crystal; case; method; mean internuclear distance r of the bonds taking part in the stretch [Å]
α-cristobalite SiO2(101) with 4.9 single silanols per nm²; band of the antisymmetric B-O stretch of OH bonded to B (one mode per cell) at the reacting site before the step B-O-H* + Hf(NMe2)4 → B-O-Hf(NMe2)3* + HNMe2 (earlier: BCl3 binds at O-H and loses Cl as HCl, then H2O replaces the grafted group's Cl with OH, releasing HCl (twice)), 1.6 nm² cell; PBEsol; 1.378